Within GGA-PBE, La2NiAlO6 in R-3 is found to have a N(E) within ~0.2 eV of EF of 0.294 states/eV per atom, a DOS spin polarization near EF of 99.99 % and a maximum local spin moment of 0.796 μ_B.
TaSi3C4 in Pm (at 3 GPa) was studied in AM05, where its N(E) within ~0.2 eV of EF equals 0.309 states/eV per atom.
Within LDA, RhCuAl6 in P-6m2 (at 2.5 GPa) is found to have a N(E) within ~0.2 eV of EF of 0.335 states/eV per atom.
Within GGA-PBEsol, CoNi3GeSi3 in Pm (+2% biaxial strain in the (001) plane) (remark: doubtful: the average over energy may be far from the value at the Fermi level itself, and can even change the other way) is found to have a N(E) within ~0.2 eV of EF of 0.296 states/eV per atom.
Within GGA-PBE, TiPdAlAs in Pmn2_1 is found to have a N(E) within ~0.2 eV of EF of 0.629 states/eV per atom.
Within PW91, TiW in R-3m is found to have a N(E) within ~0.2 eV of EF of 1.512 states/eV per atom and an average band velocity magnitude at EF of 3.724 10⁵ m/s.
Within GGA-PBE, HfSi2CGe2 in P3m1 is found to have a N(E) within ~0.2 eV of EF of 0.420 states/eV per atom.
Within LDA+SOC, Ga4C in P-43m (at 8 GPa) is found to have a N(E) within ~0.2 eV of EF of 0.302 states/eV per atom.
TiAl2 in Cmmm (+2.25% uniaxial strain along [001], other dimensions held) was studied in r²SCAN, where its N(E) within ~0.2 eV of EF equals 0.401 states/eV per atom.
CuPdNiGa in F-43m (at 5 GPa) was studied in LAK, where its N(E) within ~0.2 eV of EF equals 0.510 states/eV per atom and its average band velocity magnitude at EF equals 5.784 10⁵ m/s.
Within GGA-PBEsol, GeTiCSn in P3m1 (on the lattice of GeSiCSn) (remark: doubtful) is found to have a N(E) within ~0.2 eV of EF of 0.359 states/eV per atom.
Within LAK, ordered Ge0.25Si0.75C in Pmm2 is found to have a N(E) within ~0.2 eV of EF of 0.150 states/eV per atom.